DFT results

r²SCAN-D4//ωB97X-D3(BJ) predicts that the reaction SeH(SH)(g) + e⁻ → SeH⁺(g) + SH(g) + 2e⁻ (remark: not checked against measurements) has a reaction threshold energy from thermochemistry at 0 K of 12.15 eV.
r²SCAN+rVV10 gives Mo_6/β-Si₃N₄(101̄0), NH₂ density 4.5 nm⁻², NH density 4.5 nm⁻² (most stable isomer not lying flat on the surface) (remark: may include a change of the surface itself) a shortest Mo-Mo bond length in the cluster of 2.23 Å, a shortest distance to a surface N atom of 2.27 Å, a Bader net charge on the supported cluster (positive = electron-deficient) of 0.19 e, a Hirshfeld-partitioned net spin moment on the supported cluster of 0.0 Bohr magnetons and a cluster/support interaction energy with the isolated cluster kept at its adsorbed geometry (positive for attraction) of 5.07 eV.
optB86b-vdW gives a stack of 5 MoS₂ monolayers arranged as AbA BcB AbA BaB AbA (stacking notation starts at the bottom, capitals mark anions) (remark: not checked against measurements) a lattice constant (fixed at the monolayer value) of 3.161 Å, an areal binding energy per interlayer interface of 25.29 meV Å⁻², a ΔV (top vacuum − bottom vacuum) of -0.1 mV and an out-of-plane 2D polarization (positive upward) of -0.001 pC/m.
rev-vdW-DF2//r²SCAN+rVV10 gives SiMeCl3 adsorbed on α-quartz SiO2(0001) with 9.7 geminal silanols per nm² (coverage 0.70 per nm², intact) (remark: the same calculation in r2SCAN+rVV10 missed its lab check) an adsorption energy E_ads (negative = exothermic) of -0.31 eV.
binary-encounter-Bethe (BEB) theory on Hartree-Fock orbitals with an ωB97M-V threshold predicts that gaseous W(CF3)Cl5 (name: pentachloro(trifluoromethyl)tungsten) (remark: not checked against measurements; Hartree-Fock's electronic state may differ from DFT's) has a total electron-impact ionization cross section at 12 eV of 0.164 Å², a total electron-impact ionization cross section at 15 eV of 1.45 Å², a total electron-impact ionization cross section at 20 eV of 5.74 Å², a total electron-impact ionization cross section at 30 eV of 12.9 Å², a total electron-impact ionization cross section at 50 eV of 19.5 Å² and a total electron-impact ionization cross section at 70 eV of 21.4 Å².
optB88-vdW//rev-vdW-DF2 gives the reaction NH* + O* → OH* + N* on Si-terminated NiSi2(111) (remark: not checked against measurements) an energy change of the surface reaction, each species adsorbed on its own of -0.07 eV.
r2SCAN gives amorphous gallium zinc oxide with Ga:Zn = 1:2 (remark: a learned potential made the glass; not checked against measurements) an electron effective mass (mean) of 0.263 m0.
a mean-field microkinetic model on optB88-vdW//rev-vdW-DF2 (worse than guessing on published processes) gives thermal ALD of Rh on Rh(111) from Rh(acac)(cod), then H2O2 (doses: 10 Pa for 2 s then 100 Pa for 10 s, with 5 s purges, acac: acetylacetonate, cod: 1,5-cyclooctadiene) (remark: this model missed its lab check; the model has no sink for the precursor's carbon, so any that stays limits growth) a minimum ALD-window substrate temperature (50–400 °C scanned) of 200 °C.